According to rev-vdW-DF2, adsorbed PF3 on Rh(111) with preadsorbed CO at 4.0 per nm² (in-plane cell area 1.01 nm²) has a minimum adsorbate–surface P–Rh distance of 2.15 angstrom and a d(F–P) in the adsorbate of 1.57 angstrom.